Simulation summary

Calculations on CrCuF5 (C2/c, monoclinic) with DFT (r2SCAN) yield a ΔEf of -2.54 eV atom⁻¹. Calculations on tungsten(III) iodide (WI3) (P6_3/mcm, hexagonal) with r²SCAN+U+rVV10 yield a ΔEf of -0.23 eV atom⁻¹. Calculations on ScRbOF2 (I4/mmm, tetragonal) with DFT-PBE yield a ΔEf of -3.29 eV atom⁻¹. With DFT (r2SCAN), we obtain for Mn6SiBC2 (C2/m, monoclinic) a ΔEf of -0.20 eV atom⁻¹. With r²SCAN+rVV10, we obtain for Rb3As2I9 (P-3m1) a ΔEf of -0.86 eV atom⁻¹. With DFT (r2SCAN), we obtain for LiEuF3 (P63/m) a ΔEf of -3.66 eV atom⁻¹. With r²SCAN+U+rVV10, we obtain for Co2RbO3 (Cc, monoclinic) a ΔEf of -1.31 eV atom⁻¹. Calculations on thallium(I) metaborate (TlBO2) (R3, rhombohedral) with DFT (r2SCAN) yield a ΔEf of -1.94 eV atom⁻¹. Calculations on pentascandium octachloride (Sc5Cl8) (C2/m, monoclinic) with DFT (r2SCAN) yield a ΔEf of -2.06 eV atom⁻¹. With DFT (r2SCAN), we obtain for K5BeO3I (Ima2) a ΔEf of -1.67 eV atom⁻¹. Calculations on CuCsO2 (Cmcm, orthorhombic) with r²SCAN+rVV10 yield a ΔEf of -1.17 eV atom⁻¹. With DFT-PBE, we obtain for lutetium orthotantalate (LuTaO4) (I4_1/amd, tetragonal) a ΔEf of -3.10 eV atom⁻¹. With DFT (r2SCAN), we obtain for Co4La3Ge4 (I4/mmm, tetragonal) a ΔEf of -0.55 eV atom⁻¹. Calculations on MgEuF4 (Cmc2_1, orthorhombic) with DFT (r2SCAN) yield a ΔEf of -3.94 eV atom⁻¹. Calculations on CdMg2AsAt3 (Pmm2, orthorhombic) with r²SCAN+rVV10 yield a ΔEf of -0.67 eV atom⁻¹. With r²SCAN+rVV10, we obtain for LuSiH4Cl3 (R-3, rhombohedral) a ΔEf of -1.16 eV atom⁻¹.